DFT results

According to CCSD(T) with measured sublimation enthalpies, the reaction MoO2(acac)2(g) + 12/7 Al(CH3)3(g) → Mo(s) + 12/7 Al(acac)(CH3)2(g) + 2/7 Hacac(g) + 3/7 CHCCCH(g) + 2 H2O(g) (Hacac: acetylacetone (enol), acac: acetylacetonate) has a reaction enthalpy at 298 K of -1.67 eV.
At the ωB97M(2) with measured sublimation enthalpies level, the reaction Ru(Me-amd)2(CO)2(g) + 3 HCHO(g) → Ru(s) + 2 C2H4(g) + 4 HCN(g) + 5 CO(g) + 6 H2(g) (Me-amd: N,N'-dimethylacetamidinate) (remark: the same calculation in ωB97M-V missed its lab check) shows a reaction enthalpy at 298 K of 7.55 eV.
At the ωB97M(2) with measured sublimation enthalpies level, the reaction AlH3(N(CH3)3)(g) + 1/2 [RhCl(CO)2]2(g) → Rh(s) + AlCl(g) + N(CH3)3(g) + 2 CO(g) + 3/2 H2(g) (remark: the same calculation in ωB97M-V missed its lab check) shows a reaction enthalpy at 298 K of 1.63 eV.
At the ωB97M(2) with measured sublimation enthalpies level, the reaction Ir(acac)(CO)2(g) + 3 (CH3)2NNH2(g) → Ir(s) + 3 CH3NCH2(g) + 3 HCN(g) + 4 CO(g) + 13/2 H2(g) (acac: acetylacetonate) (remark: the same calculation in ωB97M-V missed its lab check) shows a reaction enthalpy at 298 K of 7.33 eV.